{"compound": "2×1-reconstructed (100) face of silicon with each row consisting of identically oriented NH2–Si–Si–H dimers", "system": "band of the scissor of NH2 bonded to Si (2 modes per cell) at the reacting site after the step N-H* + HfCl4 → N-HfCl3* + HCl, cell area 1.2 nm²", "method": "r2SCAN+rVV10", "remark": "the product may have lower forms", "minimum harmonic wavenumber among the band's modes [1/cm]": 1561, "ω_harm (highest mode of the band) [1/cm]": 1567}